{"formula": "Mg3ZnAl3 (10-11)", "sg": "P63/m, hexagonal", "case": "7.7 Å thin film", "xc": "vdW-DF2", "work function [eV]": 4.17}
{"formula": "AuTe2Cl (010)", "sg": "Cm, monoclinic", "case": "4.0 Å thin film", "xc": "DFT-PBEsol", "work function [eV]": 5.35}
{"formula": "Cu2MoCl6", "sg": "R-3, rhombohedral", "case": "2D form, thickness 1 layer", "xc": "PBEsol+SOC", "work function [eV]": 5.71}
{"formula": "Ta2Ni5 (010)", "sg": "Ibam, orthorhombic", "case": "10.9 Å thin film", "xc": "MS0", "work function [eV]": 4.61}
{"formula": "NaZrS2 (11-20)", "sg": "R-3m, rhombohedral", "case": "9.1 Å thin film", "xc": "optB88-vdW", "work function [eV]": 3.36}
{"formula": "Fe2Co2Ge", "case": "(0001) slab, ≈12-Å-thick layer with the outermost Fe substituted by Ni, indices in the ordered crystal's lattice basis", "xc": "DFT (r2SCAN)", "work function [eV]": 4.21}
{"formula": "TaV3Ga2C2 (11-20)", "sg": "P3m1, trigonal", "case": "7.4 Å thin film", "xc": "vdW-DF2", "work function [eV]": 4.27}
{"formula": "MgNi2Si2 (100)", "sg": "I4/mmm, tetragonal", "case": "11.4 Å thin film", "xc": "vdW-DF3-opt2", "work function [eV]": 4.76}